Simulation summary

Within HSE06-D3(BJ)//r2SCAN+rVV10, the reaction Mg* + TiCl4(g) → [1 Ti in Mg's place, with 2 Cl adsorbed]* + MgCl2(g) at a top Mg atom (originally bonded to 5 O) on unpassivated MgO(100) surface (1.41 nm² cell) (remark: not checked against measurements) is found to have a reaction energy of the conversion of -0.88 eV.
The reaction Zn* + B(CH3)3(g) → [1 B in Zn's place, with 1 CH3 adsorbed]* + Zn(CH3)2(g) at a top Zn atom (originally bonded to 3 O) on clean wurtzite ZnO(10-10) surface (1.34 nm² cell) was studied in r2SCAN+rVV10 (remark: not checked against measurements), where its reaction energy of the conversion equals -0.72 eV.
The reaction Hf* + SiF4(g) → [1 Si in Hf's place]* + HfF4(g) at a top Hf atom (originally bonded to 5 O) on bare a-HfO₂ slab (1.19 nm² cell) was studied in rev-vdW-DF2//r2SCAN+rVV10 (remark: not checked against measurements; one patch of a glass that a learned potential made), where its reaction energy of the conversion equals 1.04 eV.
The reaction In* + 2 Zn(CH3)2(g) → [2 Zn in In's place, with 1 CH3 adsorbed]* + In(CH3)3(g) at a top In atom (originally bonded to 5 O) on In₂O₃ (bixbyite), (111) surface, no adsorbates (1.78 nm² cell) was studied in ωB97M-V//r2SCAN+rVV10 (remark: not checked against measurements; a state may be metastable), where its reaction energy of the conversion equals -0.42 eV.
The reaction Al* + TaCl5(g) → [1 Ta in Al's place, with 2 Cl adsorbed]* + AlCl3(g) at a top Al atom (originally bonded to 3 O) on bare a-Al₂O₃ slab (1.11 nm² cell) was studied in ωB97M-V//r2SCAN+rVV10 (remark: not checked against measurements; one patch of a glass that a learned potential made), where its reaction energy of the conversion equals -1.85 eV.
The reaction Ga* + NbF5(g) → [1 Nb in Ga's place, with 2 F adsorbed]* + GaF3(g) at a top Ga atom (originally bonded to 3 O) on bare β-Ga2O3(010) (1.37 nm² cell) was studied in rev-vdW-DF2//r2SCAN+rVV10 (remark: not checked against measurements; the surface is metastable, as it has a lower form), where its reaction energy of the conversion equals -1.62 eV.
The reaction Co* + AlCl3(g) → [1 Al in Co's place, with 1 Cl adsorbed]* + CoCl2(g) at a top Co atom (originally bonded to 5 O) on bare CoO(100) (1.42 nm² cell) was studied in rev-vdW-DF2//r2SCAN+rVV10 (remark: not checked against measurements; its electronic state is in doubt), where its reaction energy of the conversion equals -1.21 eV.
The reaction Zr* + WCl6(g) → [1 W in Zr's place, with 2 Cl adsorbed]* + ZrCl4(g) at a top Zr atom (originally bonded to 6 O) on bare monoclinic ZrO2(-111) (1.33 nm² cell) was studied in RPBE//r2SCAN+rVV10 (remark: not checked against measurements), where its reaction energy of the conversion equals -1.46 eV.
The reaction Y* + TaCl5(g) → [1 Ta in Y's place, with 2 Cl adsorbed]* + YCl3(g) at a top Y atom (originally bonded to 5 O) on Y₂O₃ (bixbyite), (111) surface, no adsorbates (1.94 nm² cell) was studied in HSE06-D3(BJ)//r2SCAN+rVV10 (remark: not checked against measurements), where its reaction energy of the conversion equals -5.04 eV.
Within RPBE//r2SCAN+rVV10, the reaction Cu* + BCl3(g) → [1 B in Cu's place, with 2 Cl adsorbed]* + CuCl(g) at a top Cu atom (originally bonded to 1 O) on bare Cu2O(111) (1.24 nm² cell) (remark: not checked against measurements; a state may be metastable; its electronic state is in doubt) is found to have a reaction energy of the conversion of -1.24 eV.
Within rev-vdW-DF2//r2SCAN+rVV10, the reaction Ni* + WCl6(g) → [1 W in Ni's place, with 4 Cl adsorbed]* + NiCl2(g) at a top Ni atom (originally bonded to 5 O) on bare NiO(100) (1.38 nm² cell) (remark: not checked against measurements; another spin state is close in energy) is found to have a reaction energy of the conversion of -2.74 eV.
The reaction Cr* + AlCl3(g) → [1 Al in Cr's place]* + CrCl3(g) at a top Cr atom (originally bonded to 5 O) on unpassivated Cr₂O₃(01-12) surface (1.32 nm² cell) was studied in RPBE//r2SCAN+rVV10 (remark: not checked against measurements), where its reaction energy of the conversion equals 0.07 eV.
Within HSE06-D3(BJ)//r2SCAN+rVV10, the reaction Cu* + SiCl4(g) → [1 Si in Cu's place, with 2 Cl adsorbed]* + CuCl2(g) at a top Cu atom (originally bonded to 3 O) on unpassivated CuO(111) surface (1.39 nm² cell) (remark: not checked against measurements; another spin state is close in energy; electrons also move or pair; its electronic state is in doubt; r2SCAN+rVV10 distorts this crystal's cell) is found to have a reaction energy of the conversion of -1.85 eV.
The reaction Ca* + AlCl3(g) → [1 Al in Ca's place, with 1 Cl adsorbed]* + CaCl2(g) at a top Ca atom (originally bonded to 5 O) on unpassivated CaO(100) surface (1.37 nm² cell) was studied in rev-vdW-DF2//r2SCAN+rVV10 (remark: not checked against measurements), where its reaction energy of the conversion equals -0.85 eV.
Within r2SCAN+rVV10, the reaction Ti* + 2 BF3(g) → [2 B in Ti's place, with 2 F adsorbed]* + TiF4(g) at a top Ti atom (originally bonded to 5 O) on bare anatase TiO₂(101) surface (1.55 nm² cell) (remark: not checked against measurements) is found to have a reaction energy of the conversion of -0.44 eV.
Within ωB97M-V//r2SCAN+rVV10, the reaction La* + MoF6(g) → [1 Mo in La's place, with 3 F adsorbed]* + LaF3(g) at a top La atom (originally bonded to 6 O) on bare hexagonal La2O3(0001) (1.20 nm² cell) (remark: not checked against measurements) is found to have a reaction energy of the conversion of -4.73 eV.